DFT results

3C-SiC [F-43m], Mg on Si's site, 3C polytype, charge 0, spin 1, about C3v symmetry, nucleus: C with 3 Si at 1.84 to 1.86 Å and 1 Mg at 2.14 Å, with the most spin, mean of 3 alike
functional: HSE06
¹³C Fermi contact term a: 19.9 MHz
anisotropic ¹³C HFC A_aniso (A∥ = A_iso + 2A_aniso): 20.5 MHz
spin-up minus spin-down electron count in the atom's Voronoi cell: 0.432 electrons
s-projected spin magnetization within the atom's PAW sphere: 0.013 electrons
site-projected net spin of p character (PAW sphere): 0.236 electrons